Computed values

## ordered Hf₀.₇₅Ti₀.₂₅O₂ (C222, #21), +2% biaxial strain in the (001) plane
DFT-PBE results
volume: 14 Å^3/atom